Computed values

FeMn2AgSe4 in I-4, no. 82 | DFT (r2SCAN) | D_calc 5.02 g/cm^3 | energy relative to the most stable decomposition products 6 meV per atom | E_coh per atom 3.64 eV/atom
Zn4Cs3Sb5O18 in C2, no. 5 | r²SCAN+rVV10 | D_calc 4.94 g/cm^3 | E_coh per atom 4.15 eV/atom
CuMn3K2P3 in P4/nmm, no. 129 | DFT (r2SCAN) | D_calc 3.70 g/cm^3 | energy relative to the most stable decomposition products 38 meV per atom | E_coh per atom 3.40 eV/atom
CdBiO2I in P4mm, no. 99 | r²SCAN+rVV10 | D_calc 7.02 g/cm^3 | energy relative to the most stable decomposition products 20 meV per atom | E_coh per atom 3.38 eV/atom
ZnMg2N2 in I4/mmm, no. 139 | DFT (r2SCAN) | D_calc 2.97 g/cm^3 | E_coh per atom 3.57 eV/atom
UHf2B6 in P6/mmm | DFT (PBE) | D_calc 11.74 g/cm^3 | energy relative to the most stable decomposition products -7 meV per atom | E_coh per atom 7.16 eV/atom | total DOS at the Fermi energy 0.39 per eV per atom
FeMnNaF7 in C2/c, no. 15 | r²SCAN+U | D_calc 3.13 g/cm^3
Pb4LiCs3 in Cmcm, no. 63 | DFT (r2SCAN) | D_calc 5.38 g/cm^3 | energy relative to the most stable decomposition products 28 meV per atom | E_coh per atom 2.24 eV/atom
AlCsGeSi4 in P4_2/mmc, no. 131 | DFT (r2SCAN) | D_calc 3.43 g/cm^3 | energy relative to the most stable decomposition products 78 meV per atom | E_coh per atom 3.86 eV/atom | total DOS at the Fermi energy 0.08 per eV per atom
LiBi2FeS5 in P2/m | DFT (r2SCAN) | D_calc 4.91 g/cm^3 | energy relative to the most stable decomposition products 31 meV per atom | E_coh per atom 3.46 eV/atom
V2BrCl7 in Pm, no. 6 | r²SCAN+U+rVV10 | D_calc 3.00 g/cm^3 | energy relative to the most stable decomposition products 45 meV per atom
CoSI in F-43m, no. 216 | r²SCAN+rVV10 | D_calc 5.40 g/cm^3 | energy relative to the most stable decomposition products 81 meV per atom | E_coh per atom 3.48 eV/atom
IrRhSrO6 in P-31c, no. 163 | DFT (r2SCAN) | D_calc 6.35 g/cm^3 | energy relative to the most stable decomposition products 25 meV per atom | E_coh per atom 4.88 eV/atom | total DOS at the Fermi energy 0.14 per eV per atom
CdMnCr4S8 in F-43m | DFT (r2SCAN) | D_calc 3.97 g/cm^3 | energy relative to the most stable decomposition products 1 meV per atom | E_coh per atom 4.05 eV/atom
Mo2SrO7 in C2/c, no. 15 | DFT (r2SCAN) | D_calc 3.71 g/cm^3 | E_coh per atom 5.72 eV/atom
Pa2Ra4O9 in P6_3/m, no. 176, spin polarization neglected | DFT (r2SCAN) | D_calc 7.85 g/cm^3 | E_coh per atom 6.25 eV/atom
WTiBaO6 in P312, no. 149 | DFT (r2SCAN) | D_calc 5.78 g/cm^3 | E_coh per atom 6.52 eV/atom
PbSb in Fm-3m, no. 225 | optB86b-vdW | D_calc 8.64 g/cm^3 | total DOS at the Fermi energy 0.671 per eV per atom
CdCuF4 in R-3, no. 148 | DFT (PBE) | D_calc 4.35 g/cm^3 | energy relative to the most stable decomposition products 45 meV per atom | E_coh per atom 3.29 eV/atom
vanadium(IV) oxychloride in Imm2, no. 44 | r²SCAN+U+rVV10 | D_calc 3.07 g/cm^3 | energy relative to the most stable decomposition products -46 meV per atom [lab value: VOCl2 (orthorhombic, Immm): density 2.99 g/cm³ (X-ray density)]
chromium sulfur bromide in P4_2/mmc, no. 131 | DFT (PBE) | D_calc 4.13 g/cm^3 | energy relative to the most stable decomposition products 46 meV per atom | E_coh per atom 3.58 eV/atom [lab value: CrSBr (Pmmn): density 4.148 g/cm³ (single crystal, 100 K, X-ray density, single-crystal X-ray diffraction)]
NaB3CN2 in Pm, no spin | DFT (r2SCAN) | D_calc 1.99 g/cm^3 | E_coh per atom 6.11 eV/atom
Si2BON3 in R32, no. 155 | DFT (r2SCAN) | D_calc 2.48 g/cm^3 | energy relative to the most stable decomposition products 40 meV per atom | E_coh per atom 6.34 eV/atom
MoNbAs in Pnma, no. 62 | DFT (PBE) | D_calc 8.97 g/cm^3 | energy relative to the most stable decomposition products 147 meV per atom | E_coh per atom 5.74 eV/atom | total DOS at the Fermi energy 0.60 per eV per atom